Simulation summary

Within r²SCAN with spin–orbit coupling, HfMnO6Sn in P42nm is found to have an orbital contribution to the Mn magnetic moment with spins oriented along the c axis of -0.016 μ_B. Within r²SCAN, RhRuTaO6 in P42nm is found to have a magnon velocity (minimum) of 5.8 km/s. Within r²SCAN with spin–orbit coupling, GaIrNi2 in P4/mmm is found to have a magnetocrystalline anisotropy constant of 2.07 MJ/m³, a MCA energy of 0.32 meV per magnetic atom, an anisotropy field of 20 T, a magnetic hardness parameter κ of 6.32 and an upper bound on (BH)_max of 13 kJ/m³. paraelectric antimony sulfoiodide was studied in r²SCAN, where its elastic stiffness c66 equals 2.8 GPa. TiNbIrPt in Pmmm was studied in r²SCAN, where its EFG V_zz (Pt) equals -4.35 ×10²¹ V/m² and its Pt quadrupolar asymmetry parameter η_Q equals 0.08. AuBa2In2 in C2/m was studied in r²SCAN, where its EFG V_zz (Au) equals 19.6 ×10²¹ V/m², its Au quadrupolar asymmetry parameter η_Q equals 0.93, its Au quadrupolar coupling magnitude equals 260 MHz and its highest nuclear quadrupole resonance frequency of gold equals 147 MHz. SnP2O7 in P21/c was studied in r²SCAN, where its rms displacement of Sn along the a axis at 298 K equals 0.067 Å, its square root of the b-axis mean-square displacement of Sn at 298 K equals 0.067 Å, its square root of the c-axis mean-square displacement (MSD) of Sn at 298 K equals 0.073 Å, its rms displacement of P along the a axis at 298 K equals 0.074 Å, its square root of the b-axis mean-square displacement of P at 298 K equals 0.071 Å and its square root of the c-axis mean-square displacement (MSD) of P at 298 K equals 0.068 Å. Within r²SCAN, CaCo2PtSi2 in Imma is found to have an EFG V_zz (Pt) of -15.6 ×10²¹ V/m² and a Pt quadrupolar asymmetry parameter η_Q of 0.77. Within HSE06 with spin–orbit coupling, electrons in AgBSe2 in I-42d is found to have a Seebeck coefficient (1e+18 cm⁻³ doping, 900 K) of -547 uV/K, a Seebeck coefficient (1e+19 cm⁻³ doping, 900 K) of -352 uV/K, a Seebeck coefficient (1e+20 cm⁻³ doping, 900 K) of -181 uV/K and a Seebeck coefficient (1e+21 cm⁻³ doping, 900 K) of -109 uV/K. Within r²SCAN, 193Ir Mössbauer spectroscopy of IrLa3Zn in Fmmm is found to have a ΔE_Q(Ir) of 1.05 mm/s, an EFG V_zz (Ir) of 6.74 ×10²¹ V/m² and an Ir quadrupolar asymmetry parameter η_Q of 0.23. Sc4TiCo5 in P4/mmm was studied in r²SCAN with spin–orbit coupling, where its orbital contribution to the Ti magnetic moment with spins oriented along the c axis equals -0.015 μ_B and its Ti orbital moment for magnetization along the a axis equals -0.017 μ_B. Sb on Ge's site in Y4Ti3GeO14 in R-3m (in the growth that favours it most) was studied in r²SCAN with HSE06 band edges, where its energy of defect formation with the Fermi level at the gap centre equals -0.94 eV. magnesium sulfide in R3m was studied in r²SCAN, where its square root of the c-axis mean-square displacement (MSD) of Mg at 298 K equals 0.113 Å. As4Be2GeSn in I-4 was studied in r²SCAN, where its one-dimensional rms displacement of Be atoms at 298 K equals 0.095 Å, its one-dimensional rms displacement of Sn atoms at 298 K equals 0.083 Å, its one-dimensional rms displacement of Ge atoms at 298 K equals 0.081 Å and its one-dimensional rms displacement of As atoms at 298 K equals 0.081 Å. Within r²SCAN, Ir2ZrIn in I4/mmm is found to have an avg. Bader vol. (Zr) of 12.1 Å^3. Within r²SCAN, AuP2PtSr2 in P-6m2 is found to have an Au quadrupolar coupling magnitude of 656 MHz and a highest nuclear quadrupole resonance frequency of gold of 328 MHz. Cl7TeTi3 in P3m1 was studied in HSE06, where its calculated bandgap energy equals 2.26 eV. Interstitial O in LaVO4 in P21/c (in the growth that favours it most) was studied in r²SCAN with HSE06 band edges, where its E_f(q = +2, E_F = E_VBM) equals 0.48 eV. Ni6Pt6Y in Immm was studied in r²SCAN with spin–orbit coupling, where its μ_orb of Y (spins ∥ b) equals -0.009 μ_B and its Y orbital moment for magnetization along the a axis equals -0.004 μ_B. Within r²SCAN, BaRuY3 in Pmma is found to have a Ru quadrupolar coupling magnitude of 110 MHz and a highest nuclear quadrupole resonance frequency of ruthenium of 32.3 MHz. Al2FeRu in I4/mmm was studied in r²SCAN, where its nearest-neighbour bond length d(Fe–Al) equals 2.58 Å and its nearest-neighbour bond length d(Ru–Al) equals 2.58 Å. Sr2VWO6 in C2/m was studied in r²SCAN+U shifted to the HSE06 gap, where its n_∞ equals 2.73, its electronic dielectric constant equals 7.58, its n at 589 nm equals 2.73, its long-wavelength birefringence equals 0.814, its birefringence at 589 nm equals 1.525 and its optical absorption edge at 1 μm⁻¹ (direct transitions only) equals 1.12 eV. Within r²SCAN, 197Au Mössbauer spectroscopy of AuOTi2 in Cmcm is found to have a ΔE_Q(Au) of 2.37 mm/s, an EFG V_zz (Au) of 22.1 ×10²¹ V/m² and an Au quadrupolar asymmetry parameter η_Q of 0.28. EuPRbS4 in P21/m was studied in r²SCAN+U, where its T_Curie equals 1.1 K, its mean-field estimate of the ordering temperature equals 3.1 K, its Weiss temperature equals 3.1 K, its bandwidth of spin-wave excitations equals 0.47 meV, its spin-wave stiffness coefficient equals 0.28 meV Å² and its exchange stiffness constant equals 0.00 pJ/m.